{"compound": "ScInW2O8", "space_group": "P-3m1, no. 164", "system": "Mo_W defect, 16.7% Mo", "method": "HSE", "cell length a [Å]": 5.839, "c lattice constant [Å]": 7.567, "average distance from the dopant site to its 4 nearest neighbors [Å]": 1.754, "ΔV/V (per-atom volumes) [%]": -0.201}
{"compound": "MgCd2Se3", "space_group": "P1, no. 1", "method": "r²SCAN", "cell length a [Å]": 4.297, "b [Å]": 7.429, "c lattice constant [Å]": 11.36}
{"compound": "CuAsO2", "space_group": "C2, no. 5", "method": "r²SCAN", "cell length a [Å]": 8.580, "b [Å]": 4.775, "c lattice constant [Å]": 6.150, "ρ [g/cm3]": 4.817, "avg. NN distance rNN [Å]": 1.819, "conventional unit cell angle β [deg]": 111.1}
{"compound": "Ca2AgZn2P3", "space_group": "P6_3/mmc, no. 194", "method": "r²SCAN", "cell length a [Å]": 4.163, "c lattice constant [Å]": 21.26}